DFT results

Calculations on ZnKP [P63/mmc] (at 300 K) with r²SCAN yield a heat-carrier mean free path (median) of 21 nm, a median speed of heat-carrying phonons of 2.5 km s⁻¹ and a median relaxation time τ of the heat carriers of 8.7 ps.

With HSE06, we obtain for the inner-shell 2p3/2 electrons of Al atoms in Al2SrGe2 [P-3m1] (remark: The crystal has few states at the Fermi level, so the lifted electron may raise that level in the supercell, and the energy with it. In r2SCAN such crystals' lines lay up to 0.8 eV above those with the electron taken out) a Fermi-referenced EB of 73.46 eV.

With r²SCAN, we obtain for Li5NCl2 [R-3m] a vib. free energy (50 K) of 57 meV per atom, a vib. free energy (100 K) of 56 meV per atom, a vib. free energy (200 K) of 46 meV per atom, a vib. free energy (298 K) of 28 meV per atom, a vib. free energy (600 K) of -66 meV per atom and a vib. free energy (1000 K) of -247 meV per atom.

With r²SCAN, we obtain for TlVO2(SO4)·3H2O [P21] a longitudinal piezoelectric e constant maximised over direction of 0.30 C/m2, a highest longitudinal piezoelectric charge constant d of 6.8 pC/N, a max. shear d coefficient of 11.8 pC/N, a magnitude of the piezoelectric charge constant under hydrostatic pressure of 6.2 pC/N, a maximum longitudinal g coefficient of 84.4 mV m/N and a maximum thickness-mode electromechanical coupling coefficient k_t² of 2.3 %.